formula  case  theory  remark  spectral width of the emission at T = 0 K (e⁻ capture, initial q = +2) [eV]
4H-SiC  interstitial O atom paired with a Si-on-C antisite (Oᵢ–Si_{C}), at the k site of the C sublattice, magnetization 0 μB (charge state +2) and 1 μB (charge state +1), metastable geometry in charge state +2  DD-r2SCAN  one charge is never the lowest (negative U); such values missed their lab check  0.27